First-principles data

1. HfO2 in Pca21, Y on Hf's site next to Zr on Hf's site, charge +1, spin 1, about C1 symmetry, nucleus: O with 3 Hf at 2.06 to 2.30 Å and 1 O at 2.31 Å, 2.81 Å from the atom with the most spin: r²SCAN on HSE06 geometries (remark: the electron may be partly the host's own; in a test radical the isotropic part was over 25% off the all-electron value) isotropic hyperfine parameter a for ¹⁷O -29.8 MHz, anisotropic ¹⁷O hyperfine coupling constant b (A∥ = a + 2b) -28.5 MHz